With CCSD(T)//ωB97X-D3(BJ), we obtain for the gas-phase dissociative ionization e⁻ + SiH2(NCMe) → SiH2⁺ + MeCN + 2 e⁻ (NCMe: acetonitrile) (remark: not checked against measurements) a thermodynamic energy threshold E_thr at 0 K of 9.92 eV.